When a hexagonal Na₃P(0001)/rhombohedral ZnTiO₃(0001) stack is calculated with r²SCAN+rVV10, the work of separation is 2.09 J/m², the shortest distance across is 2.29 Å and the interface dipole is -1.94 eV.

We ran r²SCAN+rVV10 on a cubic Ir(100)/orthorhombic ScGe₂(010) stack and found that its work of separation is 5.10 J/m², its shortest distance across is 2.51 Å and its contact potential is 0.615 eV.

When P-3m1 PtTe2(0001) on I4/mmm WSi2(110) is calculated with r²SCAN+rVV10, the work of separation is 1.26 J/m², the shortest distance across is 2.66 Å and the contact potential is 0.151 eV.

When an orthorhombic BaB₂Se₆(001)/hexagonal CaIn₂P₂(101̄0) stack is calculated with r²SCAN+rVV10, the work of separation is 0.326 J/m², the shortest distance across is 2.61 Å and the interface dipole is 1.45 eV.

When a rhombohedral Ba₂BiSbO₆(101̄4)/hexagonal MoSe₂(0001) stack, lattice match 2 is calculated with r²SCAN+rVV10, the work of separation is 0.353 J/m², the shortest distance across is 2.99 Å and the interface dipole is -0.0892 eV.

We ran r²SCAN+rVV10 on P-3m1 SrMg2Bi2(0001) on P63/mmc WSe2(0001) and found that its work of separation is 0.353 J/m², its shortest distance across is 3.03 Å and its interface dipole is 0.109 eV.

When a rhombohedral Ni₃Se₂(112̄0)/trigonal PtSe₂(0001) stack is calculated with r²SCAN+rVV10, the work of separation is 1.72 J/m², the shortest distance across is 2.27 Å and the contact potential is -0.368 eV.

When an orthorhombic MoP₂(010)/orthorhombic Ca₂SiO₄(110) stack is calculated with r²SCAN+rVV10 (remark: this method failed a lab check: work of separation), the work of separation is 0.298 J/m².

When a tetragonal Pd₄S(001)/fcc Cu(110) stack, lattice match 4 is calculated with r²SCAN+rVV10, the work of separation is 3.71 J/m², the shortest distance across is 2.42 Å and the contact potential is 0.269 eV.

We ran r²SCAN+rVV10 on a trigonal Ti₆O(101̄0)/hexagonal MoTe₂(0001) stack (remark: this method failed a lab check: work of separation) and found that its work of separation is 1.43 J/m².

We ran r²SCAN+rVV10 on P4/mbm YB4(001) on Pm-3n Mo3Ge(100) and found that its work of separation is 4.57 J/m², its shortest distance across is 2.27 Å and its contact potential is 0.581 eV.

When a rhombohedral Bi₂GeTe₄(0001)/cubic PbTiO₃(110) stack is calculated with r²SCAN+rVV10, the work of separation is 0.358 J/m², the shortest distance across is 3.09 Å and the interface dipole is 0.0160 eV.

When P63/mmc Mg(0001) on Fm-3m Co2FeAl(111) is calculated with r²SCAN+rVV10, the work of separation is 2.79 J/m², the shortest distance across is 2.53 Å and the contact potential is -0.204 eV.

We ran r²SCAN+rVV10 on a NaCl-type NaH(100)/tetragonal CuGaSe₂(101) stack and found that its work of separation is 0.612 J/m², its shortest distance across is 1.56 Å and its interface dipole is -1.65 eV.

When a hexagonal NbAu₂(101̄0)/tetragonal MnO₂(100) stack is calculated with r²SCAN+rVV10 (remark: this method failed a lab check: work of separation), the work of separation is 4.27 J/m².

We ran r²SCAN+rVV10 on a cubic BN(110)/monoclinic HfZrO₄(102̄) [ferroelectric hafnia (210)] stack, lattice match 2 and found that its work of separation is 1.17 J/m², its shortest distance across is 1.47 Å and its interface dipole is 1.37 eV.

We ran r²SCAN+rVV10 on a monoclinic La₂Si₂O₇(001)/TiO₂(101) [P4₂/mnm] stack and found that its work of separation is 1.65 J/m², its shortest distance across is 1.95 Å and its interface dipole is -1.03 eV.

We ran r²SCAN+rVV10 on Fm-3m BaF2(110) on Pnma Ca2Si(011) and found that its work of separation is 1.03 J/m², its shortest distance across is 2.28 Å and its interface dipole is -1.94 eV.

When R-3m Bi2GeTe4(0001) on R-3m GeSb2Te4(0001) is calculated with r²SCAN+rVV10, the work of separation is 0.330 J/m², the shortest distance across is 3.90 Å and the interface dipole is 0.0149 eV.

We ran r²SCAN+rVV10 on I41/amd Mg2NF(101) on R-3m TlBiS2(0001) and found that its work of separation is 0.254 J/m², its shortest distance across is 2.81 Å and its interface dipole is -0.421 eV.

When a cubic NiAl(111)/trigonal La₂O₂S(0001) stack is calculated with r²SCAN+rVV10 (remark: this method failed a lab check: work of separation), the work of separation is 2.48 J/m².

When a 4H SiC(112̄0)/HfO₂(010) [Pbca] stack is calculated with r²SCAN+rVV10, the work of separation is 4.36 J/m², the shortest distance across is 1.66 Å and the interface dipole is 0.215 eV.

We ran r²SCAN+rVV10 on P-6m2 NbN(10-10) on Pm-3m Ni3Si(110) and found that its work of separation is 3.32 J/m², its shortest distance across is 1.89 Å and its contact potential is 1.10 eV.

We ran r²SCAN+rVV10 on a cubic CoSi₂(110)/perovskite NdGaO₃(100) stack (remark: this method failed a lab check: work of separation) and found that its work of separation is 2.06 J/m².

When a cubic LuPd(110)/cubic TlBr(110) stack is calculated with r²SCAN+rVV10 (remark: this method failed a lab check: work of separation), the work of separation is 1.03 J/m².

When a monoclinic Bi₂In₄S₉(001)/cubic ZnSe(110) stack is calculated with r²SCAN+rVV10, the work of separation is 0.783 J/m², the shortest distance across is 2.31 Å and the interface dipole is -0.178 eV.

We ran r²SCAN+rVV10 on a tetragonal TaO₂(110)/hexagonal Li₃P(0001) stack (remark: this method failed a lab check: work of separation) and found that its work of separation is 1.25 J/m².

We ran r²SCAN+rVV10 on a D03 Fe₃Si(110)/tetragonal InGaAs₂(112) [zincblende (110)] stack (remark: this method failed a lab check: work of separation) and found that its work of separation is 2.06 J/m².

We ran r²SCAN+rVV10 on a bcc Li(111)/tetragonal Pt₃Ge(101) stack and found that its work of separation is 2.79 J/m², its shortest distance across is 2.39 Å and its contact potential is -2.48 eV.

When Pbcn W2C(111) on R-3m As(0001) is calculated with r²SCAN+rVV10, the work of separation is 2.49 J/m², the shortest distance across is 2.46 Å and the contact potential is 0.0163 eV.

We ran r²SCAN+rVV10 on a hexagonal WC(101̄0)/orthorhombic LiC(101) stack (remark: this method failed a lab check: work of separation) and found that its work of separation is 0.387 J/m².

When an orthorhombic Rb₂S₃(100)/cubic Si(110) stack, lattice match 4 is calculated with r²SCAN+rVV10, the work of separation is 0.883 J/m², the shortest distance across is 2.20 Å and the interface dipole is -0.349 eV.